Calculated properties

stepped Si(001)-(2×1) with rebonded SB steps, H-terminated except at the reaction site, reaction SiH3Cl(g) → SiH3* + Cl* (dissociative adsorption) at the two atoms of the upper terrace's last dimer (bare Si and bare Si), 4.73 nm² slab cell
functional: r2SCAN+rVV10
R(Si-Si) in the transition-state geometry, new bond: 3.06 Å
d(Cl–Si) at the TS (bond formed): 2.39 Å
transition-state interatomic distance of the Si–Cl bond broken in the reaction: 2.20 Å
lower bound on the size of the imaginary frequency along the reaction coordinate at the TS: 128 cm⁻¹